Crystal & Functional & Remark & Result & experimental value \\
\hline
rhombohedral NdAlO3 (11-20) covered by rhombohedral MnTiO3 (10-14) & r2SCAN+rVV10 with HSE06 band edges & 4f levels left out & valence offset (film less substrate) 1.69 eV; conduction offset (film less substrate) -0.63 eV & - \\
Ia-3 Y2O3(110) on P2/c InTaO4(110) & r2SCAN+rVV10 with HSE06 band edges & - & valence offset (film less substrate) 0.34 eV; conduction offset (film less substrate) 0.66 eV & - \\
zinc-blende BeTe (100) covered by tetragonal InGaP2 (001) [zincblende (100)], lattice match 2 & r2SCAN+rVV10 with dielectric-dependent hybrid r2SCAN band edges & not checked against measurements & valence offset (film less substrate) -0.36 eV; conduction offset (film less substrate) -1.19 eV & - \\
tetragonal Rb2CaH4 (001) covered by stannite Cu2CdSnTe4 (001) & r2SCAN+rVV10 with HSE06 band edges & - & valence offset (film less substrate) 1.79 eV; conduction offset (film less substrate) -2.13 eV & - \\
A-type Nd2O3 (01-11) covered by hexagonal SrAgP (0001) & r2SCAN+rVV10 with HSE06 band edges & 4f levels left out & valence offset (film less substrate) 4.68 eV; conduction offset (film less substrate) 0.35 eV & - \\
R-3c Ga2O3(10-11) on I4/mmm BaO2(001) & r2SCAN+rVV10 with HSE06 band edges & - & valence offset (film less substrate) -1.68 eV; conduction offset (film less substrate) -0.90 eV & - \\
rhombohedral AgScO2 (01-12) covered by X1-La2SiO5 (010) & r2SCAN+rVV10 with HSE06 band edges & - & valence offset (film less substrate) -1.39 eV; conduction offset (film less substrate) 1.33 eV & - \\
α-CdP2 (010) covered by trigonal SiO2 (10-10) & r2SCAN+rVV10 with HSE06 band edges & - & valence offset (film less substrate) -3.68 eV; conduction offset (film less substrate) 2.07 eV & - \\
Pnma TaVO5(010) on R3m InSe(0001) & r2SCAN+rVV10 with HSE06 band edges & - & valence offset (film less substrate) -3.40 eV; conduction offset (film less substrate) -1.02 eV & - \\
F-43m GaAs(100) on P-4m2 AlInP2(001) [zincblende (100)], fit 4 & r2SCAN+rVV10 & not checked against measurements & valence offset (film less substrate) 0.62 eV; conduction offset (film less substrate) -0.26 eV & the interface of GaAs with In0.5Al0.5P: valence band offset 0.62 eV (GaAs's edge is the higher), conduction band offset 0.31 eV (In0.5Al0.5P's edge is the higher) \\
orthorhombic BaBr2 (001) covered by β-PbF2 (111) & r2SCAN+rVV10 with HSE06 band edges & - & valence offset (film less substrate) -0.81 eV & - \\
R-3c Al2O3(01-12) on Fm-3m RbBr(110) & r2SCAN+rVV10 with HSE06 band edges & - & valence offset (film less substrate) -0.76 eV; conduction offset (film less substrate) 2.08 eV & - \\